| compound | space group | case | functional | remark | result |
|---|---|---|---|---|---|
| gaseous InF3(thf) | - | name: trifluoro(tetrahydrofuran)indium | ωB97X-D3(BJ) | - | zero-point energy 3.412 eV |
| elementary step Si2H6* → SiH3SiH2* + H* on O-covered Ru(0001) with 11.8 preadsorbed O atoms per nm² | - | cell cross-section 1.02 nm^2 | optB88-vdW//rev-vdW-DF2 | the same calculation in rev-vdW-DF2 missed its lab check on clean surfaces' barriers; any barrier to entering the layer is left out | energy of the transition state relative to the gas-phase reactant -0.47 eV |
| the gas-phase reaction HfCp2(OiPr)2 → HfCp2(OH)(OiPr) + propene | - | - | PBE0-D3(BJ) | not checked against measurements | activation enthalpy at 298 K (one step) 257.4 kJ/mol; activation entropy at 298 K and 1 bar (one step) 11 J/(mol K) |
| ZnInGaO4 | R3m, no. 160 | As dopant on a Ga site (As_Ga), ordered model, charge q = 0 | GGA-PBEsol | - | on-site force constant of As (softest direction) 12.7 eV/Å²; on-site force constant of As (intermediate direction) 14.4 eV/Å²; on-site force constant of As (stiffest direction) 15.1 eV/Å² |
| Al | Fm-3m, no. 225 | Mn solute substituting for Al at the edge dislocation with Burgers vector 1/2⟨110⟩, 1/2⟨110⟩(111) slip system, dislocation line along ⟨112⟩, one defect every 9.8 Å along the dislocation | GGA-PBEsol | - | distance from Mn to its nearest atom (at the core) 2.55 Å; Löwdin charge of Mn (at the core) 0.45 e; Hirshfeld moment of Mn (at the core) 1.14 μB; distance of its best site from the core's centre 3.6 Å; excess Voronoi volume of its best site in the clean core -2.0 % |
| electron-impact ion-pair formation from gas-phase GeFBr giving GeBr⁺ and F⁻ | - | - | ωB97M-V//ωB97X-D3(BJ) | not checked against measurements | thermochemical threshold energy at 0 K 9.29 eV |
| gaseous OsMe2⁻ | - | quartet, anion of: dimethylosmium | ωB97X-D3(BJ) | - | Os-C distance (center to ligand) 2.159 Å; C-Os-C angle 178 degrees |
| gas-phase ion-pair formation e⁻ + Ti(NMe2)2(OH)2 → Ti(NMe2)(OH)2⁺ + NMe2⁻ + e⁻ | - | - | B2GP-PLYP-D3(BJ)//ωB97X-D3(BJ) | not checked against measurements | thermochemical threshold energy at 0 K 9.13 eV |
| vapor-phase ligand metathesis of PtF6 with Si2H6 giving PtHF5 and SiH3SiH2F | - | - | ωB97M-V//ωB97X-D3(BJ) | not checked against measurements; a species has a lower, rearranged form; strong spin-orbit coupling is left out | reaction enthalpy at 298 K -227.5 kJ/mol; Gibbs energy of reaction at 100 °C and 1 bar -248.5 kJ/mol; Gibbs energy of reaction at 200 °C and 1 bar -253.7 kJ/mol; Gibbs energy of reaction at 300 °C and 1 bar -258.9 kJ/mol; Gibbs energy of reaction at 400 °C and 1 bar -264.1 kJ/mol |
| initial complex formed between Ga(CH3)3 and HCOOH in the gas phase before protolytic cleavage to Ga(HCOO)(CH3)2 and CH4 | - | multiplicity = 1 | ωB97X-D3(BJ) | - | H-C distance (bond that the reaction forms) 2.05 Å; H-C Mayer bond order (bond that the reaction forms) 0.10 |
| gaseous SeMe(vinyl) | - | name: methyl(vinyl)selenium | ωB97X-D3(BJ) | - | Hirshfeld charge on the Se atom 0.05 e; Hirshfeld charge on the methyl ligand 0.02 e; Hirshfeld charge on the vinyl ligand -0.07 e |
| reaction Ni(dmap)2* → Ni(dmap)* + dmap* on Ni(111) | - | dmap: 1-dimethylamino-2-propoxide | harmonic transition-state theory on rev-vdW-DF2 | this method missed its lab check on barriers; DFT didn't follow the whole path | log10 of the forward rate constant in s⁻¹ (200 °C) 4.1; log10 of the forward rate constant in s⁻¹ (300 °C) 5.7; log10 of the forward rate constant in s⁻¹ (400 °C) 6.8; log10 of the backward rate constant in s⁻¹ (300 °C, per site at unit coverages) 1.9; log10 of the reaction probability per collision from the gas (300 °C) 0.0 |
| copper (100) surface, bare before adsorption, with 15.8 × 10¹⁴ Br atoms/cm² adsorbed | - | reaction HBr(g) → Br(surface) + 1/2 H2(g), 1.01 nm^2 surface supercell | RPBE//r2SCAN+rVV10 | r2SCAN+rVV10 missed its lab check; a rebuilt layer, which a real surface needn't reach | mean reaction energy (from zero up to this coverage) -0.31 eV |
| h-BN | P6_3/mmc, no. 194 | Ga dopant on a B site (Ga_B), under the most favourable growth conditions for the dopant, Δμ_Ga = -0.39 eV and Δμ_B = -1.77 eV relative to the elemental phases | r2SCAN+rVV10 with HSE06 band edges + a polaron self-interaction correction | not converged with the cell's size; not checked against measurements | formation energy with Fermi level at valence band top (charge +1) 2.47 eV |
| transition state for F diffusion into Mo(110) | - | 1.8 F atoms/nm², between its most stable site on the surface and that 2.15 to 4.3 Å deep | rev-vdW-DF2 | - | vibrational frequency of F in the fixed host (lower of two modes across the path) 472 cm⁻¹; vibrational frequency of F in the fixed host (higher of two modes across the path) 644 cm⁻¹ |
| the gas-phase reaction CoCp(CO)(PH3) → CoCp(PH3) + CO | - | - | PBE0-D3(BJ) | this method missed its lab check | bond dissociation enthalpy at 298 K 132.0 kJ/mol; reaction entropy at 298 K and 1 bar 172 J/(mol K) |
| acetylacetonate transfer from adsorbed Al(acac) to the Rh(111) surface to leave a bare Al adatom | - | acac: acetylacetonate | harmonic transition-state theory on RPBE//rev-vdW-DF2 | - | log10 of the forward rate constant in s⁻¹ (200 °C) -17.0; log10 of the forward rate constant in s⁻¹ (300 °C) -12.1; log10 of the forward rate constant in s⁻¹ (400 °C) -8.7; log10 of the backward rate constant in s⁻¹ (300 °C, per site at unit coverages) 9.5 |
| a-Si3N4 with 4.3 NH2/nm² and 4.3 NH/nm² | - | RuO4 adsorbed on a full inhibitor layer of acetic acid (bound by AcOH + NH2* → C2H3O2* + NH3; 4.3 per nm²), lateral cell area 1.16 nm², under 10 Pa of gas | transition-state theory on rev-vdW-DF2//r2SCAN+rVV10 | not checked against measurements; one patch of a glass that a learned potential made; the slab has a lower form; with estimated vibrations | log10 of the equilibrium fractional coverage by the intact molecule, ignoring reactions (250 °C) -7.0 |
| Si22C22O33H66 model of organosilicate glass (SiCOH) with a methyl-to-silicon ratio of 1 | - | one HF molecule, most stable location in one simulation box, center-to-nearest-atom distance in undisturbed glass: 2 Å, shortest contact: H···O 1.60 Å | r2SCAN on r2SCAN+rVV10 geometries | not checked against measurements; the glass is a bond-switching model | solution energy (from the free gas, negative if bound) -0.44 eV |
| pseudomorphic Os on Re(0001) | - | - | r2SCAN+rVV10 | this method missed its lab check on wetting | energy per atom to add monolayer 1 from the unstrained bulk metal (negative if it wets) -0.16 eV; energy per atom to add monolayer 2 from the unstrained bulk metal 0.26 eV; energy per atom to add monolayer 3 from the unstrained bulk metal -0.01 eV; change in surface energy from the first monolayer, against the bulk metal -0.39 J/m²; binding energy per atom of the first monolayer against free atoms (positive if bound) 8.72 eV; energy per atom to bury the first monolayer under the substrate's top layer 0.10 eV |
| gas-phase dissociative ionization e⁻ + B(allyl)Cl2 → B(allyl)Cl + Cl⁺ + 2 e⁻ | - | - | PBE0-D3(BJ)//ωB97X-D3(BJ) | not checked against measurements | thermochemical threshold energy at 0 K 17.31 eV |
| oxygen vacancy (V_O) close to the interface between amorphous ZrO2 and amorphous Al2O3 | - | d = 4.2 Å from interface 1 into a-ZrO2, local coordination 3 × Zr | HSE06 | one site in one model; shallow levels aren't counted; a nearby site is lower; a lower state of another sort isn't counted; a lower structure may be missing | stable charge with the Fermi level at the VBM of amorphous ZrO2 2 e; stable charge with the Fermi level at the CBM of amorphous ZrO2 -2 e |
| single Ir adatom on Si0.5Ge0.5(100)-(2×1), with one H on each dimer atom | - | including reactive configurations with the surface | r2SCAN+rVV10 | this method missed its lab check; it reacts with the surface, and a lower structure may well be missing | binding energy against the free atom (positive if bound) 5.58 eV |
| intact Zn–O bond near the amorphous HfO2/amorphous In3GaZn2O8 interface | - | 0.9 Å into the amorphous HfO2 from interface 1, total charge 0, reaction: among the atoms of Zn-O + HF, a step that breaks O-H and Hf-O and forms Zn-O, O-Hf and O-H | HISS | one path at one site in one model; not checked against measurements | reaction energy (final less initial state) -0.63 eV |
| a free-standing (100) film of 4 cation layers cut from antipolar orthorhombic (Pbca) HfO2 | - | indexed on a 10.0 × 5.2 × 5.0 Å cell, bare | PBEsol on r2SCAN+rVV10 geometries | not checked against measurements | energy of the crystal that it was cut from relative to the bulk monoclinic (P21/c) phase 42.3 meV per cation |
| AlB2-type ScB2 | - | (10-10) single crystal, transport along [-12-10], fully diffuse surface scattering (p = 0) | r2SCAN + a Boltzmann size-effect model | not checked against measurements; its bulk resistivity comes from a calculation that missed its lab check | thin-film resistivity at 295 K (5 nm thick) 17.7 μΩ cm; thin-film resistivity at 295 K (10 nm thick) 13.1 μΩ cm; thin-film resistivity at 295 K (20 nm thick) 10.6 μΩ cm |
| the gas-phase dissociative ionization e⁻ + FeBr(CO)4 → Fe(CO)4⁺ + Br + 2 e⁻ | - | - | ωB97M-V//ωB97X-D3(BJ) | not checked against measurements; a ground state's spin is unsure | thermochemical threshold energy at 0 K 9.65 eV |
| F on O's site in amorphous In-Zn oxide (In:Zn = 1:3) | - | at an O site originally bonded to Zn at 1.95 Å, Zn at 1.99 Å, Zn at 2.04 Å, In at 2.08 Å | DD-PBE0 | a learned potential made the glass; not checked against measurements; one site in one model; may include the glass's own relaxation; the ion has left its site, so it's more like an interstitial near a neutral vacancy | transition level below conduction band (+1/-1) -0.32 eV |
| α-AlF3(01-12) with one extra AlF3 formula unit | - | ligand transfer F* + Al(CH3)3 → CH3* + AlF(CH3)2, which hands CH3 to the added Al atom (originally bonded to 5 F), 1.92 nm^2 surface supercell | transition-state theory on RPBE//r2SCAN+rVV10 | r2SCAN+rVV10 missed its lab check on barriers; a higher saddle may lie on the way; much of the barrier may be the way back from a partly reacted state; the barrier may be largely the molecule's release from another site; the products lie above the transition state | log10 of the rate of crossing the barrier in s⁻¹ (from the gas at 1 Torr, per free site, 350 °C) -2.9; log10 of the rate constant of crossing the barrier in s⁻¹ (from the adsorbed state, 150 °C) 4.6; log10 of the rate constant of crossing the barrier in s⁻¹ (from the adsorbed state, 250 °C) 6.5; log10 of the rate constant of crossing the barrier in s⁻¹ (from the adsorbed state, 350 °C) 7.8 |
| amorphous SiO2 surface bearing 4.1 OH groups per nm² | - | reaction [C6H4N3]* + Mo(CO)6 → [C6H4N3]Mo(CO)5* + CO at a full inhibitor layer of benzotriazole (bound by benzotriazole + OH* → C6H4N3* + H2O; 2.1 per nm²), lateral cell area 1.45 nm², under 10 Pa of gas | transition-state theory on r2SCAN+rVV10 | not checked against measurements; an unconfirmed saddle; one patch of a glass that a learned potential made; the slab has a lower form; with estimated vibrations | log10 of the prefactor of the reaction from the adsorbed state in s⁻¹ (250 °C) 12.3; log10 of the rate constant of the reaction from the adsorbed state in s⁻¹ (250 °C) -2.4 |
| amorphous oxide with a metal composition of In:Ga:Zn = 5:1:6 | - | In atom (bonded to 6 O at 2.05 to 2.42 Å), no defects, quench #3 | r2SCAN with semicore states | such values missed their lab check, which had only other elements; a learned potential made the glass | quadrupole coupling C_Q of ¹¹⁵In 254 MHz |
| the gas-phase ligand exchange SiHCl3 + BCl3 → SiCl4 + BHCl2 | - | - | r2SCAN-D4//ωB97X-D3(BJ) | not checked against measurements | activation enthalpy at 298 K (from separated reactants, singlet path) 107.0 kJ/mol |